First-principles data

monoclinic HfO2, zirconium-nitrogen pair (Zr(Hf)–N(i)), charge 0, spin 1/2, about C1 symmetry, nucleus: O with 3 Hf at 2.15 to 2.24 Å and 1 Zr at 2.27 Å, 2.76 Å from the atom with the most spin by r2SCAN on HSE06 geometries (remark: this charge is never the stable one) -> ¹⁷O quadrupolar coupling constant C_Q -0.67 MHz, spin density integrated over the atom's Voronoi cell 0.032 electrons